{"formula": "Ra₄SbP₃H₄", "sg": "R3m", "xc": "r2SCAN", "ΔEf [eV atom⁻¹]": -0.76}
{"formula": "PtRuP", "sg": "F-43m", "xc": "r2SCAN+SOC", "ΔEf [eV atom⁻¹]": -0.52}
{"formula": "Pb₅S₂SeTe₂", "sg": "C2/m", "xc": "HSE06", "remark": "doubtful: it includes the strain energy of another functional's geometry", "ΔEf [eV atom⁻¹]": -0.51}
{"formula": "Rb₂SeCl₄Br₂", "sg": "I4/mmm", "xc": "PET-OMat-S+D3(BJ) (machine-learned potential)", "ΔEf [eV atom⁻¹]": -1.38}
{"formula": "NbTaK₂O₆", "sg": "Imm2", "xc": "SOGGA", "remark": "doubtful: it includes the strain energy of another functional's geometry", "ΔEf [eV atom⁻¹]": -2.63}
{"formula": "Nb₂WTa₂", "sg": "I4mm", "xc": "r2SCAN", "ΔEf [eV atom⁻¹]": -0.02}
{"formula": "ordered Na₀.₅Li₁.₅O", "sg": "P-4m2", "xc": "HSE06", "remark": "doubtful: it includes the strain energy of another functional's geometry", "ΔEf [eV atom⁻¹]": -1.64}
{"formula": "Nb2TaVC2", "sg": "Cm", "xc": "r2SCAN+SOC", "ΔEf [eV atom⁻¹]": -0.60}
{"formula": "Mn₃CaO₆", "sg": "R3", "xc": "TPSS", "remark": "doubtful: it includes the strain energy of another functional's geometry", "ΔEf [eV atom⁻¹]": -2.01}
{"formula": "Pb2Mg2S3Se", "sg": "R-3m", "xc": "PET-OMAD-S (machine-learned potential)", "ΔEf [eV atom⁻¹]": -0.95}
{"formula": "Al₂MgTe₄", "sg": "P-42m", "xc": "LDA", "ΔEf [eV atom⁻¹]": -0.52}
{"formula": "CuRu₂", "sg": "P-6m2", "xc": "LDA", "remark": "doubtful: it includes the strain energy of another functional's geometry", "ΔEf [eV atom⁻¹]": 0.22}
{"formula": "Ga₄Ni₄SiGe", "sg": "C2/m", "xc": "SOGGA", "ΔEf [eV atom⁻¹]": -0.46}
{"formula": "KCaAs", "sg": "P4/nmm", "xc": "r2SCAN", "ΔEf [eV atom⁻¹]": -1.04}
{"formula": "InLiC", "sg": "F-43m", "xc": "PBEsol+D3(BJ)", "ΔEf [eV atom⁻¹]": 0.35}
{"formula": "Al₄LiIr₅", "sg": "P4/mmm", "xc": "r2SCAN", "ΔEf [eV atom⁻¹]": -0.88}
{"formula": "Rb2CuBi", "sg": "Cmcm", "xc": "r2SCAN", "ΔEf [eV atom⁻¹]": -0.29}
{"formula": "HgCu₂SiS₄", "sg": "I-42m", "xc": "PET-MAD-S 1.6 (machine-learned potential)", "ΔEf [eV atom⁻¹]": -0.52}
{"formula": "La₃As₂Te", "sg": "Immm", "xc": "LDA", "remark": "doubtful: it includes the strain energy of another functional's geometry", "ΔEf [eV atom⁻¹]": -1.58}
{"formula": "hafnium indium carbide", "sg": "R-3m", "xc": "PET-OMat-S (machine-learned potential)", "ΔEf [eV atom⁻¹]": -0.73}
{"formula": "HgNa₂Cs₂Sb₂", "sg": "R-3m", "xc": "BLYP+D3(BJ)", "ΔEf [eV atom⁻¹]": -0.35}
{"formula": "Rb2HgF5", "sg": "P4/mmm", "xc": "PBEsol", "ΔEf [eV atom⁻¹]": -1.96}
{"formula": "ordered CGe₀.₅Si₀.₅", "sg": "P3m1", "xc": "r2SCAN", "ΔEf [eV atom⁻¹]": 0.68}
{"formula": "InYF₆", "sg": "Fm-3m", "xc": "HSE06", "ΔEf [eV atom⁻¹]": -3.50}